{"compound": "InSb", "space_group": "Pmmn", "system": "uniaxially strained by -2.25% along [100]", "method": "PBE", "longest Sb bond length in the first coordination shell [Å]": 3.331}
{"compound": "Zn₃PSb", "space_group": "Pmm2", "system": "+2.4% isotropic strain within the (001) plane", "method": "PBEsol", "longest Sb bond length in the first coordination shell [Å]": 2.724, "lattice strain Δd/d0 of the (001) planes [%]": -2.410}
{"compound": "InGa₄AlSb₆", "space_group": "Cm", "system": "+3% isotropic strain within the (001) plane", "method": "r2SCAN", "longest Sb bond length in the first coordination shell [Å]": 2.863, "lattice strain Δd/d0 of the (001) planes [%]": -2.148}
{"compound": "GaAlSb2", "space_group": "C2/m", "system": "+2% biaxial strain in the (001) plane", "method": "r2SCAN", "longest Sb bond length in the first coordination shell [Å]": 3.310, "lattice strain Δd/d0 of the (001) planes [%]": -1.270}